Computed values

crystal; system; theory; remark; result
Zn-Ti co-doped wurtzite GaN with 8.33% Zn and 8.33% Ti on the cation sites; (0001) film at +2% biaxial strain, one quasi-random Ga40Zn4Ti4N48 cell, uniform polarization reversal through the layered hexagonal structure; LDA; not checked against measurements; "energy barrier for polarization reversal 365.0 meV per formula unit; relative energy of the reversed state (initial state = 0, dopants not redistributed) 0.5 meV per formula unit; c-axis spontaneous polarization, half the polarization change on switching 126.2 μC/cm2"
Be-Si co-doped wurtzite GaN with 4.17% Be and 4.17% Si on the cation sites; stress-free, one quasi-random Ga44Be2Si2N48 cell, lowest unconstrained path found for polarization reversal in 48 formula units; HSE06 on r²SCAN+rVV10 geometries; not checked against measurements; energy barrier for polarization reversal 108.2 meV per formula unit
polar orthorhombic HfO2 (space group 29) with cation-site Sr at 3.12% and compensating O vacancies on 1.56% of the O sublattice; (001) film at +2% biaxial strain, one quasi-random Hf31SrO63 cell, uniform polarization reversal with the polar and spacer layers swapping roles; r²SCAN+rVV10; "not checked against measurements; the path passes a structure below both polar states"; energy barrier for polarization reversal 20.7 meV per formula unit
polar orthorhombic (Pca21) HfO2 with Al on 12.5% of the cation sites and Mo on 6.25% of the cation sites; stress-free, one quasi-random Hf26Al4Mo2O64 cell, uniform polarization reversal through the tetragonal structure; HSE06 on r²SCAN+rVV10 geometries; "not checked against measurements; the path passes a structure below both polar states; the tetragonal structure is distorted"; energy barrier for polarization reversal 8.3 meV per formula unit